Relaxed structures from a DFT study of interstitial F at the coherent twin boundary on (111) in Pt (Fm-3m)

They can include metastable forms and reference structures, such as a clean host or a free molecule. Learned potentials proposed many of the starting structures, and made any amorphous part.

A guest at one site (FPt192), relaxed in r2SCAN:
193
Lattice="8.3613 -4.8274 0 0 9.6548 0 0 0 36.4897" pbc="T T T"
Pt 4.189 -2.414 0.007
Pt 2.79 0.001 0.03
Pt 5.581 -0.003 0.007
Pt 1.398 2.419 0.007
Pt 4.182 2.419 0.007
Pt 1.392 7.241 0.007
Pt 0 9.652 0.007
Pt 5.58 -3.219 2.262
Pt 1.394 -0.805 2.278
Pt 4.186 -0.805 2.278
Pt 6.973 -0.805 2.262
Pt 0.003 1.61 2.269
Pt 2.79 1.612 2.278
Pt 5.578 1.61 2.269
Pt 1.397 4.026 2.262
Pt 4.184 4.026 2.262
Pt 6.969 4.022 2.262
Pt 0.001 6.436 2.262
Pt 2.79 6.436 2.269
Pt 6.972 -4.023 4.529
Pt 2.79 -1.608 4.539
Pt 5.579 -1.609 4.532
Pt 1.397 0.805 4.539
Pt 4.183 0.805 4.539
Pt 6.97 0.804 4.529
Pt 0.005 3.219 4.529
Pt 2.79 3.221 4.532
Pt 5.576 3.219 4.529
Pt 1.396 5.634 4.529
Pt 4.184 5.634 4.529
Pt 0.001 8.045 4.532
Pt 4.185 -2.414 6.795
Pt 6.972 -2.414 6.792
Pt 0.001 0 6.795
Pt 2.79 0.001 6.799
Pt 5.579 0 6.795
Pt 1.396 2.416 6.795
Pt 4.184 2.416 6.795
Pt 6.97 2.414 6.792
Pt 0.003 4.828 6.791
Pt 2.79 4.83 6.792
Pt 5.577 4.828 6.791
Pt 1.395 7.24 6.795
Pt 5.578 -3.217 9.085
Pt 1.397 -0.804 9.085
Pt 4.183 -0.804 9.085
Pt 6.971 -0.805 9.085
Pt 0.004 1.609 9.085
Pt 2.79 1.609 9.085
Pt 5.577 1.609 9.085
Pt 1.397 4.023 9.085
Pt 4.183 4.023 9.085
Pt 6.971 4.023 9.085
Pt 0.003 6.438 9.085
Pt 2.79 6.438 9.085
Pt 4.185 -2.414 11.376
Pt 6.972 -2.414 11.379
Pt 0.001 0 11.376
Pt 2.79 0.001 11.372
Pt 5.579 0 11.376
Pt 1.396 2.416 11.376
Pt 4.184 2.416 11.376
Pt 6.97 2.414 11.379
Pt 0.003 4.828 11.38
Pt 2.79 4.83 11.379
Pt 5.577 4.828 11.38
Pt 1.395 7.24 11.376
Pt 6.972 -4.023 13.642
Pt 2.79 -1.608 13.631
Pt 5.579 -1.609 13.638
Pt 1.397 0.805 13.631
Pt 4.183 0.805 13.631
Pt 6.97 0.804 13.642
Pt 0.005 3.219 13.642
Pt 2.79 3.221 13.638
Pt 5.576 3.219 13.642
Pt 1.396 5.634 13.642
Pt 4.184 5.634 13.642
Pt 0.001 8.045 13.638
Pt 5.58 -3.219 15.909
Pt 1.394 -0.805 15.893
Pt 4.186 -0.805 15.893
Pt 6.973 -0.805 15.909
Pt 0.003 1.61 15.902
Pt 2.79 1.612 15.893
Pt 5.578 1.61 15.902
Pt 1.397 4.026 15.909
Pt 4.184 4.026 15.909
Pt 6.969 4.022 15.909
Pt 0.001 6.436 15.909
Pt 2.79 6.436 15.902
Pt 2.79 0.001 18.141
Pt 4.189 -2.414 18.164
Pt 6.977 -2.417 18.182
Pt 5.581 -0.003 18.164
Pt 1.398 2.419 18.164
Pt 4.182 2.419 18.164
Pt 6.965 2.411 18.182
Pt 0.003 4.828 18.185
Pt 2.79 4.835 18.182
Pt 5.577 4.828 18.185
Pt 1.392 7.241 18.164
Pt 0 9.652 18.164
Pt 2.79 -1.61 20.399
Pt 5.597 -1.62 20.439
Pt 1.395 0.806 20.399
Pt 4.185 0.806 20.399
Pt 2.79 3.242 20.439
Pt 8.345 3.208 20.439
Pt 6.964 0.794 20.455
Pt 0.017 3.218 20.455
Pt 5.564 3.218 20.455
Pt 1.39 5.645 20.455
Pt 4.19 5.645 20.455
Pt 6.978 5.621 20.455
Pt 4.204 -0.815 22.634
Pt 2.79 1.633 22.634
Pt 1.377 8.839 22.634
Pt 5.589 -3.222 22.734
Pt 6.98 -0.812 22.734
Pt 0.017 1.602 22.711
Pt 5.563 1.602 22.711
Pt 8.353 1.606 22.734
Pt 1.399 4.035 22.734
Pt 4.182 4.035 22.734
Pt 6.962 4.016 22.734
Pt 2.79 6.454 22.711
Pt 2.79 0.001 24.8
Pt 4.169 -2.401 24.99
Pt 6.953 -2.403 24.994
Pt 0.021 0.007 24.99
Pt 5.56 0.007 24.99
Pt 1.4 2.396 24.99
Pt 4.181 2.396 24.99
Pt 6.989 2.425 24.994
Pt 0.003 4.828 25.005
Pt 2.79 4.808 24.994
Pt 5.577 4.828 25.005
Pt 1.411 7.254 24.99
Pt 6.722 -3.828 27.33
Pt 5.396 -1.504 27.33
Pt 8.072 -1.49 27.33
F 2.79 0.001 27.33
Pt 7.22 1 27.33
Pt 0.948 1.064 27.33
Pt 4.633 1.064 27.33
Pt 2.79 3.01 27.33
Pt 5.87 3.337 27.33
Pt 1.441 5.32 27.33
Pt 4.14 5.32 27.33
Pt 2.79 7.528 27.33
Pt 0.184 8.151 27.33
Pt 4.169 -2.401 29.671
Pt 6.953 -2.403 29.667
Pt 0.021 0.007 29.671
Pt 5.56 0.007 29.671
Pt 1.4 2.396 29.671
Pt 4.181 2.396 29.671
Pt 6.989 2.425 29.667
Pt 0.003 4.828 29.656
Pt 2.79 4.808 29.667
Pt 5.577 4.828 29.656
Pt 1.411 7.254 29.671
Pt 2.79 0.001 29.861
Pt 5.589 -3.222 31.927
Pt 6.98 -0.812 31.927
Pt 0.017 1.602 31.949
Pt 5.563 1.602 31.949
Pt 8.353 1.606 31.927
Pt 1.399 4.035 31.927
Pt 4.182 4.035 31.927
Pt 6.962 4.016 31.927
Pt 2.79 6.454 31.949
Pt 4.204 -0.815 32.026
Pt 2.79 1.633 32.026
Pt 1.377 8.839 32.026
Pt 5.597 -1.62 34.222
Pt 6.964 0.794 34.206
Pt 0.017 3.218 34.206
Pt 2.79 3.242 34.222
Pt 5.564 3.218 34.206
Pt 8.345 3.208 34.222
Pt 1.39 5.645 34.206
Pt 4.19 5.645 34.206
Pt 6.978 5.621 34.206
Pt 2.79 -1.61 34.262
Pt 1.395 0.806 34.262
Pt 4.185 0.806 34.262
Pt 6.977 -2.417 36.478
Pt 6.965 2.411 36.478
Pt 0.003 4.828 36.475
Pt 2.79 4.835 36.478
Pt 5.577 4.828 36.475

A guest at one site (FPt192), relaxed in r2SCAN:
193
Lattice="8.3613 -4.8274 0 0 9.6548 0 0 0 36.4897" pbc="T T T"
Pt 5.571 -3.216 2.204
Pt 1.401 -0.803 2.183
Pt 4.167 -0.803 2.183
Pt 6.937 -0.787 2.184
Pt 0.002 1.621 2.183
Pt 2.784 1.611 2.196
Pt 5.567 1.621 2.183
Pt 8.358 1.611 2.204
Pt 1.384 4.016 2.183
Pt 4.184 4.016 2.183
Pt 6.992 4.041 2.184
Pt 2.784 6.407 2.184
Pt 8.248 -1.544 4.406
Pt 5.681 3.284 4.406
Pt 2.784 7.921 4.406
Pt 7.013 -3.965 4.472
Pt 5.498 -1.593 4.472
Pt 1.413 0.82 4.474
Pt 4.155 0.82 4.474
Pt 6.916 0.863 4.472
Pt 2.784 3.194 4.474
Pt 1.366 5.564 4.472
Pt 4.202 5.564 4.472
Pt 0.07 8.062 4.472
Pt 2.784 -0.352 6.636
Pt 1.084 2.593 6.636
Pt 4.484 2.593 6.636
Pt 6.829 -2.323 6.77
Pt 0.099 0.061 6.752
Pt 5.469 0.061 6.752
Pt 8.214 0.076 6.77
Pt 7.101 2.504 6.77
Pt 2.784 4.711 6.752
Pt 5.716 4.903 6.77
Pt 1.399 7.081 6.77
Pt 4.169 7.081 6.77
F 2.784 1.611 7.438
Pt 5.572 -3.216 9.107
Pt 1.411 -0.794 9.094
Pt 4.159 -0.794 9.094
Pt 6.943 -0.788 9.089
Pt 0.014 1.625 9.094
Pt 5.556 1.625 9.094
Pt 8.359 1.612 9.107
Pt 1.388 4.005 9.094
Pt 4.182 4.005 9.094
Pt 6.989 4.039 9.089
Pt 2.785 6.412 9.089
Pt 2.785 1.612 9.524
Pt 6.941 -2.39 11.398
Pt 0.023 0.017 11.405
Pt 5.546 0.017 11.406
Pt 8.329 0.013 11.398
Pt 6.989 2.437 11.398
Pt 2.785 4.8 11.406
Pt 5.602 4.84 11.398
Pt 1.397 7.212 11.398
Pt 4.172 7.212 11.398
Pt 2.785 -0.059 11.538
Pt 1.338 2.447 11.538
Pt 4.231 2.447 11.538
Pt 6.979 -4.004 13.676
Pt 5.551 -1.603 13.676
Pt 8.325 -1.587 13.704
Pt 1.39 0.806 13.747
Pt 4.179 0.806 13.748
Pt 6.952 0.823 13.676
Pt 2.785 3.222 13.748
Pt 5.606 3.24 13.704
Pt 1.384 5.615 13.676
Pt 4.185 5.615 13.676
Pt 2.785 8.009 13.704
Pt 0.018 8.052 13.676
Pt 5.572 -3.216 15.947
Pt 8.359 1.612 15.947
Pt 8.353 -3.207 15.974
Pt 4.174 -0.812 15.974
Pt 6.949 -0.793 15.956
Pt 2.785 1.612 16.006
Pt 5.578 1.62 15.974
Pt 1.381 4.026 15.974
Pt 4.189 4.026 15.974
Pt 6.981 4.035 15.956
Pt 2.785 6.421 15.956
Pt 1.396 8.843 15.974
Pt 6.96 -2.407 18.227
Pt 0.003 0.005 18.238
Pt 2.785 -0.002 18.248
Pt 5.567 0.005 18.238
Pt 8.353 0.005 18.227
Pt 1.387 2.419 18.248
Pt 4.183 2.419 18.248
Pt 6.971 2.421 18.227
Pt 2.785 4.824 18.238
Pt 5.578 4.832 18.227
Pt 1.392 7.237 18.227
Pt 4.177 7.237 18.227
Pt 6.967 -4.018 20.498
Pt 5.57 -1.606 20.498
Pt 8.357 -1.605 20.502
Pt 1.392 0.808 20.512
Pt 4.178 0.808 20.512
Pt 6.964 0.809 20.498
Pt 2.785 3.22 20.512
Pt 5.575 3.223 20.502
Pt 1.39 5.632 20.498
Pt 4.18 5.632 20.498
Pt 0.001 8.048 20.498
Pt 2.785 8.045 20.502
Pt 5.572 -3.215 22.762
Pt 8.358 -3.214 22.77
Pt 1.393 -0.804 22.77
Pt 4.178 -0.804 22.77
Pt 6.963 -0.8 22.765
Pt 2.785 1.612 22.777
Pt 5.573 1.614 22.77
Pt 8.359 1.612 22.762
Pt 1.39 4.026 22.77
Pt 4.181 4.026 22.77
Pt 6.969 4.027 22.765
Pt 2.785 6.436 22.765
Pt 8.36 -4.824 25.03
Pt 4.179 -2.412 25.028
Pt 6.965 -2.41 25.028
Pt 2.785 0.002 25.034
Pt 5.572 0.003 25.03
Pt 8.358 0.003 25.028
Pt 1.391 2.417 25.034
Pt 4.18 2.417 25.034
Pt 6.967 2.417 25.028
Pt 2.785 4.83 25.03
Pt 5.574 4.831 25.028
Pt 1.392 7.243 25.028
Pt 6.966 -4.02 27.321
Pt 2.785 -1.607 27.323
Pt 5.572 -1.606 27.321
Pt 8.359 -1.606 27.323
Pt 1.392 0.807 27.323
Pt 4.179 0.807 27.323
Pt 6.966 0.808 27.321
Pt 2.785 3.222 27.323
Pt 5.573 3.221 27.323
Pt 8.36 3.221 27.321
Pt 1.392 5.635 27.321
Pt 4.179 5.635 27.321
Pt 8.36 -4.824 29.615
Pt 4.179 -2.412 29.615
Pt 6.965 -2.41 29.615
Pt 2.785 0.001 29.613
Pt 5.572 0.003 29.615
Pt 8.358 0.003 29.615
Pt 1.39 2.417 29.613
Pt 4.18 2.417 29.613
Pt 6.967 2.417 29.615
Pt 2.785 4.83 29.615
Pt 5.573 4.831 29.615
Pt 1.392 7.243 29.615
Pt 5.572 -3.216 31.879
Pt 8.358 -3.214 31.877
Pt 1.392 -0.803 31.877
Pt 4.178 -0.803 31.877
Pt 6.963 -0.801 31.878
Pt 2.785 1.612 31.869
Pt 5.573 1.613 31.877
Pt 8.359 1.612 31.879
Pt 1.39 4.026 31.877
Pt 4.18 4.026 31.877
Pt 6.968 4.027 31.878
Pt 2.785 6.436 31.878
Pt 6.967 -4.019 34.144
Pt 2.785 -1.608 34.142
Pt 5.57 -1.606 34.145
Pt 8.358 -1.606 34.142
Pt 1.394 0.809 34.138
Pt 4.176 0.809 34.138
Pt 6.963 0.808 34.145
Pt 2.785 3.218 34.138
Pt 5.573 3.221 34.142
Pt 1.391 5.632 34.145
Pt 4.178 5.632 34.145
Pt -0.001 8.049 34.144
Pt 6.961 -2.409 36.411
Pt 0.001 0.005 36.408
Pt 2.784 0.002 36.408
Pt 5.567 0.005 36.408
Pt 8.354 0.004 36.411
Pt 1.391 2.416 36.408
Pt 4.178 2.416 36.409
Pt 6.969 2.418 36.411
Pt 2.784 4.825 36.408
Pt 5.576 4.832 36.411
Pt 1.391 7.239 36.411
Pt 4.178 7.239 36.411

A guest at one site (FPt192), relaxed in r2SCAN:
193
Lattice="8.3613 -4.8274 0 0 9.6548 0 0 0 36.4897" pbc="T T T"
Pt 5.57 -3.211 2.202
Pt 1.393 -0.801 2.187
Pt 4.178 -0.801 2.194
Pt 6.961 -0.801 2.202
Pt 0 1.611 2.187
Pt 2.786 1.611 2.187
Pt 5.578 1.616 2.202
Pt 1.393 4.023 2.194
Pt 4.186 4.026 2.202
Pt 6.969 4.026 2.194
Pt 0.001 6.433 2.202
Pt 2.784 6.433 2.202
Pt 6.953 -4.013 4.446
Pt 8.346 -1.598 4.446
Pt 4.195 0.815 4.446
Pt 2.801 3.229 4.446
Pt 8.36 3.204 4.446
Pt 2.787 8.031 4.446
Pt 5.563 -1.601 4.482
Pt 1.393 0.807 4.452
Pt 6.967 0.807 4.487
Pt 5.584 3.227 4.482
Pt 1.393 5.622 4.482
Pt 4.18 5.634 4.487
Pt 6.959 -2.407 6.732
Pt 2.798 -0.004 6.677
Pt 1.393 2.429 6.677
Pt 4.188 2.421 6.732
Pt 8.349 4.823 6.677
Pt 1.393 7.234 6.732
Pt 5.556 0.02 6.765
Pt 8.355 -0.022 6.765
Pt 6.991 2.423 6.765
Pt 2.793 4.805 6.765
Pt 5.591 4.847 6.765
Pt 4.156 7.25 6.765
F 1.393 0.807 8.88
Pt 5.392 -3.084 9.098
Pt 7.982 -2.997 9.137
Pt 4.009 -0.704 9.068
Pt 6.761 -0.711 9.098
Pt 5.756 1.744 9.098
Pt 3.165 1.83 9.137
Pt 1.393 3.828 9.068
Pt 4.386 4.117 9.098
Pt 7.138 4.124 9.068
Pt 0.023 6.215 9.098
Pt 2.763 6.215 9.098
Pt 1.393 8.415 9.137
Pt 0.01 0.008 11.421
Pt 2.776 0.008 11.421
Pt 5.539 0.034 11.415
Pt 8.351 -0.043 11.415
Pt 1.393 2.404 11.421
Pt 7.011 2.43 11.415
Pt 2.796 4.784 11.415
Pt 5.608 4.861 11.415
Pt 4.136 7.258 11.415
Pt 6.909 -2.378 11.482
Pt 4.238 2.449 11.482
Pt 1.393 7.177 11.482
Pt 6.966 -4.017 13.71
Pt 5.556 -1.597 13.707
Pt 8.357 -1.608 13.71
Pt 1.393 0.807 13.683
Pt 4.181 0.811 13.71
Pt 6.967 0.807 13.692
Pt 2.791 3.22 13.71
Pt 5.591 3.23 13.707
Pt 1.393 5.615 13.707
Pt 4.18 5.634 13.692
Pt 0.002 8.045 13.71
Pt 2.784 8.045 13.71
Pt 5.572 -3.215 15.971
Pt 1.393 -0.799 15.97
Pt 4.178 -0.801 15.972
Pt 6.966 -0.802 15.971
Pt 0.002 1.61 15.97
Pt 2.784 1.61 15.97
Pt 5.575 1.612 15.971
Pt 1.393 4.023 15.972
Pt 4.181 4.026 15.971
Pt 6.969 4.027 15.972
Pt 0 6.437 15.971
Pt 2.786 6.437 15.971
Pt 4.18 -2.411 18.237
Pt 6.967 -2.411 18.239
Pt 0.001 0.003 18.241
Pt 2.785 0.003 18.241
Pt 5.573 0.002 18.237
Pt 1.393 2.415 18.241
Pt 4.18 2.416 18.239
Pt 6.968 2.417 18.237
Pt 0 4.829 18.237
Pt 2.786 4.829 18.237
Pt 5.574 4.83 18.237
Pt 1.393 7.243 18.239
Pt 6.966 -4.019 20.506
Pt 2.786 -1.608 20.506
Pt 5.571 -1.606 20.506
Pt 8.359 -1.607 20.506
Pt 1.393 0.807 20.51
Pt 4.181 0.808 20.506
Pt 6.967 0.807 20.504
Pt 2.788 3.221 20.506
Pt 5.576 3.222 20.506
Pt 1.393 5.632 20.506
Pt 4.18 5.634 20.504
Pt 0 8.047 20.506
Pt 5.573 -3.216 22.772
Pt 8.36 -3.216 22.773
Pt 1.393 -0.803 22.773
Pt 4.18 -0.802 22.772
Pt 6.967 -0.802 22.772
Pt 2.787 1.612 22.773
Pt 5.574 1.612 22.772
Pt 1.393 4.025 22.772
Pt 4.18 4.025 22.772
Pt 6.967 4.025 22.772
Pt -0.001 6.439 22.772
Pt 2.786 6.439 22.772
Pt 8.36 -4.825 25.035
Pt 4.18 -2.412 25.035
Pt 6.967 -2.411 25.035
Pt 2.787 0.002 25.035
Pt 5.574 0.003 25.035
Pt 8.36 0.002 25.035
Pt 1.393 2.417 25.035
Pt 4.18 2.416 25.035
Pt 6.967 2.416 25.035
Pt 2.787 4.83 25.035
Pt 5.573 4.83 25.035
Pt 1.393 7.243 25.035
Pt 6.967 -4.021 27.328
Pt 2.787 -1.607 27.328
Pt 5.574 -1.607 27.329
Pt 1.393 0.807 27.326
Pt 4.18 0.807 27.328
Pt 6.967 0.807 27.329
Pt 0 3.221 27.328
Pt 2.786 3.221 27.328
Pt 5.573 3.22 27.329
Pt 8.36 3.221 27.328
Pt 1.393 5.635 27.329
Pt 4.18 5.634 27.329
Pt 8.36 -4.825 29.619
Pt 4.179 -2.411 29.623
Pt 6.966 -2.411 29.621
Pt 2.787 0.002 29.619
Pt 5.573 0.003 29.623
Pt 8.36 0.002 29.623
Pt 1.393 2.417 29.619
Pt 4.181 2.417 29.621
Pt 6.968 2.416 29.623
Pt 2.787 4.829 29.623
Pt 5.574 4.83 29.623
Pt 1.393 7.242 29.621
Pt 5.573 -3.215 31.886
Pt 8.36 -3.216 31.88
Pt 1.393 -0.803 31.88
Pt 4.179 -0.802 31.885
Pt 6.966 -0.802 31.886
Pt 2.787 1.612 31.88
Pt 5.574 1.612 31.886
Pt 1.393 4.024 31.885
Pt 4.181 4.026 31.886
Pt 6.968 4.026 31.885
Pt -0.001 6.438 31.886
Pt 2.786 6.438 31.886
Pt 6.966 -4.019 34.15
Pt 2.786 -1.609 34.15
Pt 8.358 -1.607 34.15
Pt 1.393 0.807 34.142
Pt 4.181 0.809 34.15
Pt 2.789 3.221 34.15
Pt 0 8.046 34.15
Pt 5.57 -1.605 34.152
Pt 6.967 0.807 34.156
Pt 5.577 3.223 34.152
Pt 1.393 5.63 34.152
Pt 4.18 5.634 34.156
Pt 4.18 -2.411 36.425
Pt 6.965 -2.41 36.416
Pt 0 0.002 36.409
Pt 2.786 0.002 36.409
Pt 5.573 0.003 36.425
Pt 8.36 0.002 36.425
Pt 1.393 2.416 36.409
Pt 4.182 2.417 36.416
Pt 6.968 2.416 36.425
Pt 2.787 4.829 36.425
Pt 5.574 4.83 36.425
Pt 1.393 7.241 36.416

A guest at one site (FPt192), relaxed in r2SCAN:
193
Lattice="8.3613 -4.8274 0 0 9.6548 0 0 0 36.4897" pbc="T T T"
Pt 8.249 -3.152 2.126
Pt 5.686 1.675 2.126
Pt 2.787 6.309 2.126
Pt 1.414 -0.791 2.195
Pt 4.16 -0.791 2.195
Pt 6.92 -0.747 2.197
Pt 2.787 1.587 2.195
Pt 1.369 3.956 2.197
Pt 4.205 3.956 2.197
Pt 7.015 4.08 2.197
Pt 0.072 6.451 2.197
Pt 5.502 6.451 2.197
Pt 1.083 0.985 4.356
Pt 4.491 0.985 4.356
Pt 2.787 7.689 4.356
Pt 6.832 -3.934 4.499
Pt 5.473 -1.549 4.477
Pt 8.217 -1.534 4.499
Pt 7.104 0.894 4.499
Pt 2.787 3.103 4.477
Pt 5.718 3.294 4.499
Pt 1.401 5.472 4.499
Pt 4.173 5.472 4.499
Pt 0.101 8.106 4.477
F 2.787 0.002 5.106
Pt 6.923 -2.387 6.791
Pt 0.017 0.028 6.786
Pt 5.557 0.028 6.786
Pt 1.379 2.387 6.786
Pt 4.195 2.387 6.786
Pt 7.012 2.441 6.791
Pt 0 4.829 6.81
Pt 2.787 4.778 6.791
Pt 5.574 4.829 6.81
Pt 1.425 7.244 6.786
Pt 4.149 7.244 6.786
Pt 2.787 0.002 7.211
Pt 5.593 -3.224 9.098
Pt 6.983 -0.816 9.098
Pt 0.017 1.601 9.109
Pt 5.557 1.601 9.109
Pt 8.342 1.603 9.098
Pt 1.397 4.044 9.098
Pt 4.177 4.044 9.098
Pt 6.952 4.012 9.098
Pt 2.787 6.458 9.109
Pt 4.224 -0.828 9.252
Pt 2.787 1.661 9.252
Pt 1.35 8.827 9.252
Pt 8.342 -4.816 11.447
Pt 6.957 -2.406 11.409
Pt 5.593 0.012 11.447
Pt 1.375 2.426 11.447
Pt 4.199 2.426 11.447
Pt 6.979 2.422 11.409
Pt 0 4.829 11.404
Pt 2.787 4.816 11.409
Pt 5.574 4.829 11.404
Pt 1.393 7.221 11.447
Pt 4.181 7.221 11.447
Pt 2.787 0.002 11.493
Pt 6.959 -4.013 13.686
Pt 5.568 -1.604 13.699
Pt 8.35 -1.605 13.686
Pt 1.388 0.809 13.719
Pt 4.186 0.809 13.719
Pt 6.976 0.814 13.686
Pt 2.787 3.213 13.699
Pt 5.585 3.223 13.686
Pt 1.396 5.622 13.686
Pt 4.177 5.622 13.686
Pt 2.787 8.041 13.719
Pt 0.006 8.051 13.699
Pt 5.57 -3.217 15.955
Pt 8.356 -3.214 15.961
Pt 1.393 -0.803 15.976
Pt 4.181 -0.803 15.976
Pt 6.966 -0.8 15.955
Pt 2.787 1.611 15.976
Pt 5.579 1.614 15.961
Pt 1.391 4.021 15.955
Pt 4.182 4.021 15.955
Pt 6.969 4.028 15.955
Pt 0.004 6.438 15.955
Pt 2.787 6.432 15.961
Pt 8.36 -4.824 18.231
Pt 6.964 -2.41 18.224
Pt 2.787 0.002 18.24
Pt 5.575 0.004 18.231
Pt 1.391 2.415 18.231
Pt 4.183 2.415 18.231
Pt 6.971 2.417 18.224
Pt 0 4.829 18.222
Pt 2.787 4.825 18.224
Pt 5.574 4.829 18.222
Pt 1.395 7.241 18.231
Pt 4.179 7.241 18.231
Pt 6.967 -4.02 20.492
Pt 2.787 -1.608 20.501
Pt 5.573 -1.607 20.496
Pt 8.36 -1.607 20.492
Pt 1.393 0.807 20.501
Pt 4.181 0.807 20.501
Pt 6.969 0.807 20.492
Pt 2.787 3.219 20.496
Pt 5.575 3.22 20.492
Pt 1.394 5.632 20.492
Pt 4.18 5.632 20.492
Pt 0.001 8.048 20.496
Pt 5.573 -3.217 22.758
Pt 8.36 -3.216 22.76
Pt 1.393 -0.803 22.764
Pt 4.181 -0.803 22.764
Pt 6.967 -0.802 22.758
Pt 2.787 1.611 22.764
Pt 5.575 1.611 22.76
Pt 1.393 4.024 22.758
Pt 4.181 4.024 22.758
Pt 6.968 4.025 22.758
Pt 0.001 6.438 22.758
Pt 2.787 6.437 22.76
Pt 8.36 -4.826 25.023
Pt 4.181 -2.413 25.023
Pt 6.967 -2.412 25.021
Pt 2.787 0.002 25.024
Pt 5.575 0.002 25.023
Pt 1.393 2.416 25.023
Pt 4.181 2.416 25.023
Pt 6.968 2.416 25.021
Pt 0 4.829 25.02
Pt 2.787 4.828 25.021
Pt 5.574 4.829 25.02
Pt 1.393 7.242 25.023
Pt 6.967 -4.021 27.313
Pt 2.787 -1.608 27.312
Pt 5.574 -1.607 27.314
Pt 1.393 0.806 27.312
Pt 4.181 0.806 27.312
Pt 6.968 0.806 27.313
Pt 0 3.22 27.313
Pt 2.787 3.219 27.314
Pt 5.574 3.22 27.313
Pt 1.394 5.633 27.313
Pt 4.18 5.633 27.313
Pt 0 8.048 27.314
Pt 8.36 -4.825 29.605
Pt 4.18 -2.413 29.605
Pt 6.966 -2.411 29.606
Pt 2.787 0.002 29.597
Pt 5.575 0.002 29.605
Pt 1.392 2.416 29.605
Pt 4.182 2.416 29.605
Pt 6.969 2.416 29.606
Pt 0 4.829 29.607
Pt 2.787 4.827 29.606
Pt 5.574 4.829 29.607
Pt 1.394 7.241 29.605
Pt 5.572 -3.215 31.869
Pt 8.36 -3.216 31.867
Pt 1.396 -0.801 31.863
Pt 4.178 -0.801 31.863
Pt 6.965 -0.802 31.869
Pt 2.787 1.607 31.863
Pt 5.575 1.611 31.867
Pt 1.393 4.022 31.869
Pt 4.18 4.022 31.869
Pt 6.97 4.026 31.869
Pt 0.002 6.439 31.869
Pt 2.787 6.437 31.867
Pt 6.964 -4.019 34.133
Pt 2.787 -1.607 34.131
Pt 5.57 -1.605 34.13
Pt 8.358 -1.606 34.133
Pt 1.393 0.806 34.131
Pt 4.18 0.806 34.131
Pt 6.971 0.808 34.133
Pt 2.787 3.215 34.13
Pt 5.578 3.222 34.133
Pt 1.394 5.63 34.133
Pt 4.18 5.63 34.133
Pt 0.004 8.049 34.13
Pt 6.94 -2.396 36.395
Pt 0.004 0.011 36.395
Pt 2.787 0.002 36.408
Pt 5.57 0.011 36.395
Pt 1.387 2.407 36.395
Pt 4.186 2.407 36.395
Pt 6.995 2.431 36.395
Pt 0 4.829 36.415
Pt 2.787 4.797 36.395
Pt 5.574 4.829 36.415
Pt 1.403 7.242 36.395
Pt 4.17 7.242 36.395
